Calculated properties

| formula | symmetry | method | computed band gap E$_g$ [eV] |
|---|---|---|---|
| La$_2$Ag$_{17}$ | R$\bar{3}$m, #166 | r2SCAN+SOC | 0.00 |